DFT results

MS2 run on cubic La2AuGe (space group #225) finished: volume per atom = 26.1 Å^3/atom
RPA@r2SCAN run on ZrInSeS (space group R3m) (remark: doubtful: it includes the strain energy of another functional's geometry) finished: formation energy per atom = -1.21 eV atom⁻¹
HSE06 run on orthorhombic Ti6N (space group #65) finished: formation energy per atom = -0.59 eV atom⁻¹
r2SCAN+SOC run on rhombohedral Y2Rh3Ge (space group #166) finished: density of states N(E) averaged over approximately EF ± 0.2 eV = 0.523 states/eV per atom
r²SCAN run on BaCa3O4 (space group Cmmm) finished: highest Gamma-point phonon wavenumber of the calculated cell = 496.9 1/cm
PBEsol run on MgSn2O5 (space group Cmcm) finished: min. optical phonon freq. at Γ (imag. as negative) = 86.75 1/cm, average high-frequency dielectric constant = 3.901, directionally averaged long-wavelength refractive index = 1.975
WC run on trigonal RbScSbH (space group #156) (remark: doubtful) finished: harmonic mean of the directional hole effective masses = 1.155 m_0
optPBE-vdW run on orthorhombic LaPt2Zn2 (space group #69) finished: density of states N(E) averaged over approximately EF ± 0.4 eV = 0.471 states/eV per atom
PBEsol run on orthorhombic Li5NBr2 (space group #71), at 12 GPa finished: min. optical phonon freq. at Γ (imag. as negative) = 101.4 1/cm, average high-frequency dielectric constant = 4.318, directionally averaged long-wavelength refractive index = 2.078
r²SCAN run on tetragonal TiIrRhSn (space group #119) finished: volume per atom = 15.6 Å^3/atom
HSE06 run on tetragonal Ru2ZrGe (space group #123) finished: calculated E_gap = 0.00 eV
LDA run on monoclinic Cu2CdSiSe2Te2 (space group #5) finished: calculated E_gap = 0.20 eV